DFT results

MgCdZn2O4 [Cm], (010) surface, 5.1 Å film by GGA-PBE → electron affinity (EA) 4.27 eV
GdCo3Ni2 [P6/mmm] by GGA-PBEsol → net magnetization 1.94 Bohr magnetons per atom
Sn5SiC6 [P31m] by GGA-PBEsol → static dielectric constant 13.2
InGa2As3 [P3m1], (11-20) surface, 4.2 Å film by WC (remark: doubtful: it includes the strain energy of another functional's geometry) → surface energy 0.50 J/m^2